Calculated properties

Compound	Symmetry	System	Theory	Remark	Result
HfTiGe4	C2/m	-	vdW-DF3-opt1	-	density of electronic states g(E) within roughly 0.4 eV on either side of the Fermi level 0.643 states/eV per atom
MnRhCoGa intermetallic	F-43m	Fe_Mn center, 1 in every 8 substituted	DFT-PBEsol	-	density of electronic states g(E) within roughly 0.4 eV on either side of the Fermi level 0.571 states/eV per atom; spin polarization near EF 60.12 %; total spin moment per cell 33.64 μ_B; highest spin moment of any atom 3.100 μ_B
hafnium zinc carbide (Hf2ZnC)	R-3m	neutral V_Zn center, 28-atom host supercell	DFT-PBEsol	-	density of electronic states g(E) within roughly 0.4 eV on either side of the Fermi level 0.427 states/eV per atom
In6N3PAs2	P3m1	-	v2-sregTM	-	density of electronic states g(E) within roughly 0.4 eV on either side of the Fermi level 0.127 states/eV per atom
YZr3N4	Pm-3m	neutral C interstitial, 32-atom cell	LAK	-	density of electronic states g(E) within roughly 0.4 eV on either side of the Fermi level 0.243 states/eV per atom
Ru4Pd2Ni2Si5Ge3	Cm	-	DFT-HSE06	-	density of electronic states g(E) within roughly 0.4 eV on either side of the Fermi level 0.202 states/eV per atom; formation energy referenced to the Pm phases of Ru2PdNiGe4 and Ru2PdNiSi4 14.03 meV/atom
L13 Pt3Cu	-	neutral V_Cu center, 32-atom host supercell	DFT-PBEsol	-	density of electronic states g(E) within roughly 0.4 eV on either side of the Fermi level 0.995 states/eV per atom
Hf3RhCu2Al3	P31m	neutral Al-on-Cu antisite, 54-atom cell	DFT-PBEsol	-	density of electronic states g(E) within roughly 0.4 eV on either side of the Fermi level 0.595 states/eV per atom
yttrium germanide (Y5Ge3)	P6_3/mcm	Co_Ge center, Co doping level: 16.7%	DFT-HSE06	-	density of electronic states g(E) within roughly 0.4 eV on either side of the Fermi level 0.456 states/eV per atom
Mo2Re2S5Te3	Pm	neutral V_Re center (4-fold site), 48-atom host supercell	r2SCAN+rVV10	-	density of electronic states g(E) within roughly 0.4 eV on either side of the Fermi level 0.337 states/eV per atom
Co13Ni3 intermetallic	Amm2	-	DFT-r2SCAN	-	density of electronic states g(E) within roughly 0.4 eV on either side of the Fermi level 0.787 states/eV per atom; spin polarization near EF -66.99 %; highest spin moment of any atom 1.903 μ_B
Sr2Pd3P3	Immm	Ca substituting for Sr (next to 6 P and 8 Pd), 12.5% Ca	DFT-r2SCAN	-	density of electronic states g(E) within roughly 0.4 eV on either side of the Fermi level 0.341 states/eV per atom
YZnGa5 intermetallic	P4/mmm	In_Ga center (11-fold site), 1 in every 20 substituted	DFT-PBEsol	-	density of electronic states g(E) within roughly 0.4 eV on either side of the Fermi level 0.345 states/eV per atom
Mn7InN2	P4/mmm	neutral N vacancy, 40-atom cell	DFT-HSE06	-	density of electronic states g(E) within roughly 0.4 eV on either side of the Fermi level 0.344 states/eV per atom; spin polarization near EF -49.84 %; total spin moment per cell 105.3 μ_B; highest spin moment of any atom 4.010 μ_B
Ba8AuN2	C2/m	-	HSEsol	-	density of electronic states g(E) within roughly 0.4 eV on either side of the Fermi level 0.706 states/eV per atom; Hill shear modulus 2.75 GPa; Young's modulus E in the Hill approximation 7.43 GPa; ν_VRH 0.348
Ni2Cu13 intermetallic	P-1	-	DFT-HSE06	-	density of electronic states g(E) within roughly 0.4 eV on either side of the Fermi level 0.270 states/eV per atom
Fe3Pd4Ni intermetallic	C2/m	-	DFT-HSE06	doubtful: it relaxed to a cell whose proportions differ from the given one's by over 8%	density of electronic states g(E) within roughly 0.4 eV on either side of the Fermi level 0.300 states/eV per atom; spin polarization near EF -40.06 %; highest spin moment of any atom 3.653 μ_B
TaWMo6 intermetallic	P4/mmm	neutral V_Mo center (site 1 of 3), 32-atom host supercell	DFT-HSE06	-	density of electronic states g(E) within roughly 0.4 eV on either side of the Fermi level 0.479 states/eV per atom
La2PtAl intermetallic	R3m	-	r2SCAN+SOC	-	density of electronic states g(E) within roughly 0.4 eV on either side of the Fermi level 0.709 states/eV per atom
alpha-Ti	P6_3/mmc	Sr_Ti center, Sr doping level: 5.56%	HSEsol	-	density of electronic states g(E) within roughly 0.4 eV on either side of the Fermi level 0.721 states/eV per atom
ZrTi3Zn8 intermetallic	P3m1	-	DFT-HSE06	-	density of electronic states g(E) within roughly 0.4 eV on either side of the Fermi level 0.347 states/eV per atom; spin polarization near EF -8.10 %; highest spin moment of any atom 1.575 μ_B
YZr2Zn9 intermetallic	C2/m	-	GAM	-	density of electronic states g(E) within roughly 0.4 eV on either side of the Fermi level 0.667 states/eV per atom
Nb3V2CN4	P3m1	Bi_Nb center (site 1 of 3), 1 in every 12 substituted	DFT-PBEsol	-	density of electronic states g(E) within roughly 0.4 eV on either side of the Fermi level 0.388 states/eV per atom
SrCaNi4Sn2 intermetallic	P-6m2	-	rev-vdW-DF2	-	density of electronic states g(E) within roughly 0.4 eV on either side of the Fermi level 0.665 states/eV per atom
iron silicide (Fe13Si3)	Pm-3m	Os_Fe center (site 3 of 4), 1 in every 26 substituted	DFT-PBEsol	-	density of electronic states g(E) within roughly 0.4 eV on either side of the Fermi level 0.963 states/eV per atom; spin polarization near EF 20.55 %; total spin moment per cell 42.86 μ_B; highest spin moment of any atom 2.479 μ_B
IrGaAl4	Fddd	Fe substituting for Ir, 1 in 4	N12	-	density of electronic states g(E) within roughly 0.4 eV on either side of the Fermi level 0.389 states/eV per atom
SrRh6GeAs3	P-6m2	neutral As_Rh center (12-fold site), 33-atom host supercell	BEEF-vdW	-	density of electronic states g(E) within roughly 0.4 eV on either side of the Fermi level 0.478 states/eV per atom
La2Pd2PAsO2	P4mm	Si_As center, 1 in every 4 substituted	DFT-r2SCAN	-	density of electronic states g(E) within roughly 0.4 eV on either side of the Fermi level 0.357 states/eV per atom
TaNb2ReS8	Imm2	Se substituting for S (site 3 of 4), 1 in 16	BEEF-vdW	doubtful: the cells may differ in a second way, such as a distortion that only some of them made, so their differences needn't come from the stated change	density of electronic states g(E) within roughly 0.4 eV on either side of the Fermi level 0.389 states/eV per atom
zirconium titanium carbide (ZrTi5C6)	P-3m1	-	r2SCAN+SOC	-	density of electronic states g(E) within roughly 0.4 eV on either side of the Fermi level 0.141 states/eV per atom
WV2O5N	Pc	dopants far apart	DFT-HSE06	-	density of electronic states g(E) within roughly 0.4 eV on either side of the Fermi level 0.015 states/eV per atom; total spin moment per cell 6 μ_B; highest spin moment of any atom 1.452 μ_B
zirconium niobium germanide (Zr3Nb2Ge3)	P6_3/mcm	-	rMS-RPBEl	-	density of electronic states g(E) within roughly 0.4 eV on either side of the Fermi level 0.572 states/eV per atom